Task: estimate the transition-state theory on PBEsol with r2SCAN+rVV10's prefactor result for an isolated Ag adatom on Al(110) (remark: the same calculation in r2SCAN+rVV10 missed its lab check on barriers; the prefactor is assumed, and may be tenfold off).
Answer: per-path rate constant for adatom exchange with a surface atom at 25 °C 1.1e+06 s⁻¹, per-path rate constant for adatom exchange with a surface atom at 100 °C 2.1e+07 s⁻¹, per-path rate constant for adatom exchange with a surface atom at 250 °C 5.9e+08 s⁻¹ and per-path rate constant for adatom exchange with a surface atom at 400 °C 3.8e+09 s⁻¹

Task: estimate the transition-state theory on r2SCAN+rVV10 result for one Mn adatom on the Cu(110) surface biaxially compressed by 1.5% (remark: not checked against measurements; the prefactor is assumed, and may be tenfold off).
Answer: per-path rate constant for adatom exchange with a surface atom at 25 °C 3.7e+08 s⁻¹, per-path rate constant for adatom exchange with a surface atom at 100 °C 2.1e+09 s⁻¹, per-path rate constant for adatom exchange with a surface atom at 250 °C 1.5e+10 s⁻¹ and per-path rate constant for adatom exchange with a surface atom at 400 °C 4.4e+10 s⁻¹